DFT results

* 180° domain boundary on (11-20) in wurtzite AlN, armchair inversion domain boundary, +5% biaxial strain perpendicular to the c axis: HSE06 on r2SCAN+rVV10 geometries (remark: not checked against measurements) wall energy 219.4 mJ/m², barrier for the whole wall to move one step 168.6 mJ/m²
* an adlayer of CH3O on Si-terminated IrSi(011) (axes b < a < c), 1.57 nm² cell: optB88-vdW//rev-vdW-DF2 (remark: not checked against measurements; the surface itself rearranges; at best metastable in rev-vdW-DF2; may be far too high, as forms that rebuild the surface were set aside) mean formation energy per adsorbate (10.8 per nm², against CH4(g), H2O(g) and H2(g)) 0.51 eV
* pristine p(2×2)-reconstructed Si(100) with buckled dimers, C atom (in C3H9Si; bonded to 3 H and Si; one of 3 alike) of the adsorbed product of the step SiMe3Cl → SiMe3* + Cl*, surface concentration Γ = 0.85 nm⁻²: r2SCAN ΔSCF on r2SCAN+rVV10 geometries (remark: not checked against measurements; the product may have lower forms) core-level C 1s binding-energy shift (relative to C bonded to 3 H and Si in gaseous SiMe3Cl) -1.14 eV, initial-state part of the C 1s shift (relative to C bonded to 3 H and Si in gaseous SiMe3Cl) 0.43 eV, final-state (screening) part of the C 1s shift (relative to C bonded to 3 H and Si in gaseous SiMe3Cl) -1.57 eV
* NiCl$_{2}$(10-14) surface, reaction Ni* + Cl* + CH4(g) → Ni(CH3)* + HCl(g) at a top Ni atom (originally bonded to 5 Cl), periodic surface cell, 1.44 nm² in area: HSE06-D3(BJ)//r2SCAN+rVV10 (remark: not checked against measurements; another spin state is close in energy) reaction energy of the ligand's uptake 2.54 eV
* Ge-I, substitutional mercury impurity (HgGe), at the measured lattice, charge -2, atom: Ge with 3 Ge at 2.42 to 2.43 Å and 1 Hg at 2.50 Å, 2.5 Å from the defect: r2SCAN Bader charge of Ge (ground state) 0.06 e, change in the Bader charge of Ge (from the perfect crystal) 0.06 e
* pristine Mo(110) surface, reaction N2H4 → NHNH2* + H* (dissociative adsorption), slab model with a 1.12 nm² lateral cell: r2SCAN+rVV10 zero-point correction to the activation barrier (from the adsorbed state) -0.18 eV, zero-point correction to the transition-state energy (relative to the separated reactants) -0.11 eV, zero-point correction to the adsorption energy before reaction 0.08 eV, zero-point correction to the reaction energy (from the separated reactants to the product) -0.08 eV
* Hf$_{0.5}$Zr$_{0.5}$O$_{2}$:(La,F) in the polar Pca2₁ phase, 3.12% cation-site La and 1.56% anion-site F, fully relaxed, one Zr$_{16}$Hf$_{15}$LaO$_{63}$F special quasirandom structure (SQS), single-domain, x_1 along the long axis and x_3 along P, with P referenced to fluorite: HSE06 (remark: not checked against measurements) elastic constant C11 345 GPa, elastic constant C22 402 GPa, elastic constant C33 392 GPa, elastic constant C23 132 GPa, elastic constant C13 100 GPa, elastic constant C12 135 GPa
* bare Ru(0001), trimethylaluminium adsorbed on a full inhibitor layer of acetic acid (bound by AcOH → C2H3O2* + ½ H2; 7.6 per nm²), less one molecule per cell,, 1.57 nm² cell: r2SCAN+rVV10 (remark: the inhibitors move aside, over an unknown barrier) shortest distance from the molecule's Al to an inhibitor's O 1.86 Å, height of the precursor's Al above the undisturbed layer's top heavy atom 1.8 Å, net Bader charge of the adsorbed molecule 0.01 e
* rutile SnO2 [P42/mnm], Al on Sn's site, in its lowest form at each charge: DD-r2SCAN (remark: the supercell may bias an open shell's anisotropy; not checked against measurements) lowest principal value of the elastic dipole (positive if it expands the crystal) (charge +1, Fermi level at the valence band top) -9.3 eV, middle principal value of the elastic dipole (positive if it expands the crystal) (charge +1, Fermi level at the valence band top) -7.1 eV, highest principal value of the elastic dipole (positive if it expands the crystal) (charge +1, Fermi level at the valence band top) -5.3 eV
* low-density a-InGaZnO$_{4}$ (ρ = 4.75 g/cm³), O atom (bonded to 2 In and 1 Ga at 1.83 to 2.14 Å), quenched structure 6, no defects: r2SCAN (remark: such values missed their lab check; a learned potential made the glass) quadrupole coupling C_Q of ¹⁷O 5.52 MHz, field-gradient asymmetry η 0.41
* wurtzite ZnO with Ga on 4.17% of the cation sites and compensating vacancies on 2.08% of the cation sites, stress-free, one quasi-random Zn45Ga2O48 cell, single domain: LDA (remark: not checked against measurements) elastic constant C11 208 GPa, elastic constant C12 128 GPa, elastic constant C13 114 GPa, elastic constant C33 222 GPa, elastic constant C44 37 GPa
* zinc blende Al0.83Sc0.17N with Y on 8.33% of the cation sites, stress-free, one quasi-random Al36Sc8Y4N48 cell: LDA (remark: not checked against measurements) energy relative to the wurtzite phase 88.2 meV per formula unit
* body-centered cubic V, (110) single crystal, in-plane transport perpendicular to [1-11], fully diffuse surface scattering (p = 0): r2SCAN + a Boltzmann size-effect model (remark: not checked against measurements; the mean free path is too short for Boltzmann transport to be reliable) square-wire resistivity at 295 K (5 nm wide) 35.9 μΩ cm, square-wire resistivity at 295 K (10 nm wide) 32.5 μΩ cm, square-wire resistivity at 295 K (20 nm wide) 31.0 μΩ cm
* clean tungsten (110) surface, reaction Mo(CO)6 → Mo(CO)5* + CO* at a full inhibitor layer of 1,2,4-triazole (bound by triazole → C2H3N3*; 2.7 per nm²), less one molecule per cell,, 10 Pa gas pressure, 1.48 nm² cell: transition-state theory on r2SCAN+rVV10 (remark: not checked against measurements; an unconfirmed saddle; the product can fall back, so it assumes a further step that takes 1 s; with estimated vibrations) log10 of the net rate per site in s⁻¹, ignoring competing reactions (150 °C) -6.8, log10 of the net rate per site in s⁻¹, ignoring competing reactions (250 °C) -5.5, log10 of the net rate per site in s⁻¹, ignoring competing reactions (350 °C) -4.6
* gas-phase reaction Ru(Me-amd)3 + H2O → Ru(OH)(Me-amd)2 + HMe-amd, Me-amd: N,N'-dimethylacetamidinato: PBE0-D3(BJ) (remark: not checked against measurements; the saddle lies below the separated products; the barrier from the reactants' complex may be much higher) activation enthalpy at 298 K (one step, from separated reactants) 23.2 kJ/mol, activation entropy at 298 K and 1 bar (one step, from separated reactants) -162 J/(mol K)
* a-GaZnO (Ga:Zn = 1:2), O atom (bonded to 1 Ga and 3 Zn at 1.87 to 2.11 Å), quenched structure 2, no defects: r2SCAN (remark: such values missed their lab check; a learned potential made the glass) quadrupole coupling C_Q of ¹⁷O -2.30 MHz, field-gradient asymmetry η 0.52